Calculated properties

r2SCAN meta-GGA gives 2H-MoTe2 a hole effective mass in the Fröhlich model of 1.4 m_e and an electron effective mass in the Fröhlich model of 0.54 m_e. r2SCAN meta-GGA gives MoMg3O6 (space group R3) a hole effective mass in the Fröhlich model of 2.8 m_e and an electron effective mass in the Fröhlich model of 2.8 m_e.